Task: estimate the DFT-HSE06 result for Tc on Ga's site in zinc-blende GaAs [F-43m] (net spin 1 μB at charge +1 and 0 μB at charge 0) (remark: such values missed their lab check).
Answer: 0 K emission peak width (FWHM) for capture of a CBM electron by the +1 charge state 0.10 eV

Q: What does DFT-r2SCAN give for an O atom (bonded to 2 In and 1 Ga; 2.55 Å from the defect) at interstitial H (charge -1; as H on metal; nearest metals Ga at 1.6 Å, In at 2.5 Å, Ga at 2.7 Å, Ga at 2.8 Å and In at 3.5 Å) in In-Ga-O in the amorphous phase (In:Ga at. ratio 1:2) (remark: not checked against measurements; a learned potential made the glass; usually not the lowest form at this charge; includes a lasting rearrangement of the glass; without the cell's charged background, about 0.2 eV higher per unit of positive charge; with the core hole its sign may differ)?
A: The O 1s XPS binding energy shift (initial-state approximation) referenced to the mean of all O sites in the defect-free film is 0.13 eV and the initial-state O 1s core-level binding energy shift relative to the same atom in the defect-free structure is 0.07 eV.

Q: What does HSE06 on r2SCAN geometries give for an O atom (bonded to 3 In and 1 Zn; 2.97 Å from the defect) at an O vacancy (charge 0; the missing O was bonded to 2 In and 1 Ga; nearest metals In at 1.4 Å, Ga at 1.8 Å, In at 2.9 Å, In at 3.3 Å and Zn at 3.5 Å) in non-crystalline In–Ga–Zn oxide with [In]:[Ga]:[Zn] = 3:1:1 (remark: such values missed their lab check; a learned potential made the glass; includes a lasting rearrangement of the glass)?
A: The C_Q(¹⁷O) is -3.78 MHz.

Q: What does harmonic transition-state theory on rev-vdW-DF2 give for the dissociation of adsorbed CoH(PF3)4 into adsorbed Co(PF3)4 and H on PF3-precovered Co/Si-terminated CoSi(100) (2.6 PF3/nm²) (supercell area of 1.56 nm²) (remark: this method missed its lab check on clean surfaces' barriers; may be too fast, as any rise to the separated fragments isn't counted)?
A: The log10 of the forward rate constant in s⁻¹ at 200 °C is 6.8, the log10 of the forward rate constant in s⁻¹ at 300 °C is 7.9, the log10 of the forward rate constant in s⁻¹ at 400 °C is 8.7 and the log10(reaction probability per collision from the gas) at 300 °C, site blocking by the layer ignored is -3.4.

Q: What does DFT-HSE06 give for a Si dangling bond (backed by three Si, a centre of the Pb family) with added O near the interface of SiO2/Si(001) (model 3) (distance from interface 1 into the Si: 0.9 Å) (remark: one site in one model; the passivant also bonds to other atoms; its rebonding leaves an atom further out short of a bond)?
A: The net spin moment of the cell at charge 0 is 1 μB, the length of the shortest bond formed by the O atom, with Si, charge state 0 is 1.640 Å, the IAO charge of the O atom, charge state 0 is -0.89 e and the largest Hirshfeld atomic magnetic moment, on Si, in charge state 0 is 0.55 μB.

Task: estimate the RPBE on r2SCAN geometries result for a substitutional Au impurity at the Ta site in Ta2C (tantalum hemicarbide) [No. 164] (rich limits from the elemental reference phases or the onset of spontaneous vacancy formation, neglecting secondary compound phases) (remark: not checked against measurements).
Answer: dissolution energy of Au from bulk Au (Ta-rich) 3.43 eV and dissolution energy of Au from bulk Au (C-rich) 2.44 eV

Task: estimate the r2SCAN+rVV10 on rescaled rev-vdW-DF2 geometries result for a ferromagnetic Ni(111) slab with one Mg-for-Ni substitution 4.0 Å below the surface (remark: the same calculation in rev-vdW-DF2 missed its lab check on pure metals).
Answer: Mg-on-Ni substitutional formation energy E_form with chemical potentials from the elemental solids (Ni ferromagnetic) 0.14 eV

Task: estimate the DFT-r2SCAN result for a Ga atom (bonded to 4 O; 3.73 Å from the defect) at an O vacancy (charge +2; the missing O was bonded to 1 In and 2 Zn; nearest metals Zn at 1.9 Å, Zn at 2.2 Å, Zn at 2.6 Å, In at 3.0 Å and In at 3.4 Å) in non-crystalline In–Ga–Zn oxide with [In]:[Ga]:[Zn] = 1:1:4 (remark: such values missed their lab check; a learned potential made the glass).
Answer: ⁷¹Ga quadrupole coupling constant (C_Q) 15.1 MHz and quadrupole asymmetry parameter η 0.78

Q: What does HSE06 on r2SCAN geometries give for an O atom (bonded to 2 In and 1 Zn; 3.46 Å from the defect) at interstitial H (charge +1; as a hydroxyl; nearest metals Ga at 2.7 Å, In at 2.7 Å, In at 2.8 Å, In at 2.9 Å and In at 3.0 Å) in non-crystalline In–Ga–Zn oxide with [In]:[Ga]:[Zn] = 4:1:1 (remark: such values missed their lab check; a learned potential made the glass; includes a lasting rearrangement of the glass)?
A: The C_Q(¹⁷O) is 3.03 MHz.

Q: What does DFT-r2SCAN give for a Zn atom (bonded to 4 O; 2.95 Å from the defect) at an O vacancy with one H 3.6 Å away (charge -1; as H on metal; the missing O was bonded to 1 In and 3 Zn; the metals nearest to the vacant site are In at 2.0 Å, Zn at 2.1 Å, In at 2.4 Å, In at 2.6 Å and Zn at 3.1 Å) in In-Zn-O in the amorphous phase (In:Zn at. ratio 1:1) (remark: such values missed their lab check; a learned potential made the glass; it may ionize in a larger cell; metals trap two of the electrons, and in HSE06 such forms are almost never as stable as charge +1)?
A: The ⁶⁷Zn quadrupole coupling constant (C_Q) is -25.8 MHz and the quadrupole asymmetry parameter η is 0.85.

Task: estimate the rev-vdW-DF2 result for the reaction SiCl4* → SiCl3* + Cl* on Si-terminated tetragonal WSi2(112) precovered with 4.8 CH3 per nm² (1.24 nm² cell) (remark: this method missed its lab check on clean surfaces' barriers; only an estimate, as no saddle converged).
Answer: E_a from the adsorbed reactant 1.66 eV and energy of the activated complex relative to the reactant in the gas phase 1.41 eV

Task: estimate the RPBE//rev-vdW-DF2 result for the reaction AlH3(N(CH3)3)* → AlH3* + N(CH3)3* on Al-terminated Al3Ti(110) precovered with 3.6 CH3CH(CH3)O per nm² (supercell area of 1.4 nm²) (remark: the layer rearranges into a higher form than its reference, and a lower one may exist; the barrier may be far too high, as the top wasn't joined to the reactant; no saddle, as the path falls straight to the products).
Answer: apparent barrier along the proposed path, referenced to the gas-phase reactant 1.46 eV

Q: What does r2SCAN+rVV10//rev-vdW-DF2 give for the reaction CH3OH* → CH2OH* + H* on Al/Cu-terminated η2-CuAl(001) (axes b < c < a) (remark: the same calculation in rev-vdW-DF2 missed its lab check)?
A: The E_a from the adsorbed reactant is 1.60 eV and the energy of the activated complex relative to the reactant in the gas phase is 0.51 eV.

Task: estimate the DFT-HSE06 result for Be on Ga's site in beta-Ga2O3 [C2/m] (on the Ga site with 4 O neighbours at a mean 1.84 Å, net spin 2 μB at charge +1 and 1 μB at charge 0) (remark: the same atoms are lower as another defect; from an extrapolated curve; such barriers missed their lab check, and real ones can be far lower).
Answer: classical thermal barrier for electron capture from the 1D configuration-coordinate model, starting charge state +1 1.41 eV and Marcus barrier for electron capture in charge state +1 1.27 eV

Task: estimate the ωB97M-V/SMD//B3LYP-D4 result for the breaking of the silicon–oxygen bond of Si(OSiH3)2(OH)-OH, a cluster mimicking SiO2, by the F⁻ anion with the NH4⁺ cation in water (3 additional explicit water molecules, 1 M preassociated etchant, associative pathway) (remark: this method missed its lab check).
Answer: G_rel of the 3rd TS (Si–O bond scission with H transfer, T = 25 °C, zero at isolated reactants) 57.6 kJ mol⁻¹ and ΔG of the product complex vs. separated reactants (25 °C) 22.2 kJ mol⁻¹

Q: What does ωB97M-V//ωB97X-D3(BJ) give for the gas-phase dissociation Ru(CO)3(NCMe)⁻ (rearranged) → Ru(CO)2(NCMe)⁻ + CO (NCMe: acetonitrile) (remark: not checked against measurements; the ion may have a lower form)?
A: The energy of dissociation at 0 K is 1.04 eV.

Q: What does optB88-vdW//rev-vdW-DF2 give for Ir(CO)3* → Ir(CO)2* + CO* on Ir(100) (remark: the same calculation in rev-vdW-DF2 missed its lab check)?
A: The E_a from the adsorbed reactant is 0.10 eV.

Q: What does r2SCAN+rVV10 give for the reaction N(surface) + 3 HF(g) → 3 F(surface) + NH3(g) on rearranged form of amorphous Si3N4 with F and NH, after replacing 5.2 N per nm² by 3 F each (1.16 nm² cell) (remark: not checked against measurements; a rebuilt layer, which a real surface needn't reach; its edge-sharing tetrahedra may be unusually reactive; one patch of a glass that a learned potential made)?
A: The incremental reaction energy, averaged from 3.4 per nm² up to this coverage is -3.61 eV.

Q: What does DFT-HSE06 give for a substitutional N impurity at the O site in o-hafnium oxide [No. 29] (at the O site with 4 Hf neighbors (average distance 2.18 Å), spin moment 0 μB in the +5 charge state and 1 μB in the +4 charge state, with the +4 charge state in a metastable structure) (remark: it has rearranged away from the named sites; one charge is never the lowest (negative U); an unsure charge correction; a lower structure may be missing)?
A: The mass-weighted displacement ΔQ between charge states +5 and +4 is 6.16 amu^½ Å and the largest shift in atomic position between the relaxed +5 and +4 charge states is 0.32 Å.

Task: estimate the r2SCAN on HSE06 geometries result for a substitutional vanadium impurity at the Si site neighboring the Si vacancy in 4H-silicon carbide (4H polytype, charge -1, spin 1, on the hexagonal site of Si and the quasi-cubic site of Si, about Cs symmetry, nucleus: C with 3 Si at 1.84 Å, with the most spin) (remark: in a test radical the isotropic part was over 25% off the all-electron value).
Answer: isotropic ¹³C hyperfine coupling constant 85.3 MHz and dipolar ¹³C hyperfine coupling constant T (A∥ = a_iso + 2T) 26.8 MHz

Task: estimate the PBEsol ΔSCF on r2SCAN geometries result for an O atom (bonded to 3 Ti at 2.20 to 2.27 Å and 2 Zr at 2.30 to 2.37 Å; 3.0 Å from the defect's centre; 1.4 Å outside the electrode's outer plane that the polarization points away from) at N on O's site (1.3 Å outside the electrode's outer plane that the polarization points away from) in a stack of TiN(111)/orthorhombic Hf0.5Zr0.5O2/TiN(111) stack with 5.6 additional O atoms per nm² (remark: atoms' shifts narrowly missed their lab check; one small model of the interface; the oxide has a head-to-head domain wall; the shift's zero is unsure by a few tenths of an eV).
Answer: ΔE_B(O 1s) relative to the mean defect-free o-Hf0.5Zr0.5O2 line at 3–5.5 Å from the metal -0.35 eV, initial-state part of the O 1s shift (relative to the mean line 3 to 5.5 Å from the metal in the orthorhombic Hf0.5Zr0.5O2 without the defect) 0.21 eV and final-state (screening) part of the O 1s shift (relative to the mean line 3 to 5.5 Å from the metal in the orthorhombic Hf0.5Zr0.5O2 without the defect) -0.56 eV

Task: estimate the rev-vdW-DF2 result for an ordered monolayer of the thiol C6H5F9S (R-SH → RS* + ½ H2, R = 1H,1H,2H,2H-perfluorohexyl) on clean cobalt (0001) surface (2.72 molecules per square nanometre, with 1 in the computational cell) (remark: this kind of calculation missed its lab check; such tilts were far too large).
Answer: tail-group tilt (from surface normal) 52 deg

Task: estimate the optB88-vdW//rev-vdW-DF2 result for atomic Cl adsorbed on Si-terminated C54-TiSi2(111) precovered with 1.7 C6H6 per nm² (1.82 nm² cell) (remark: the same calculation in rev-vdW-DF2 missed its lab check on clean surfaces).
Answer: adsorption energy E_ads (negative = bound) -3.36 eV

Task: estimate the DFT-HSE06 result for a substitutional Ge impurity at the Hf site in HfSiO4 (hafnium silicate) [No. 141] (q = +1, S = 1/2, approximately C1 symmetry).
Answer: summed spin population Σρ(Ge) 0.00 electrons, summed spin population Σρ(Hf) -0.01 electrons, summed spin population Σρ(O) 1.03 electrons and summed spin population Σρ(Si) -0.01 electrons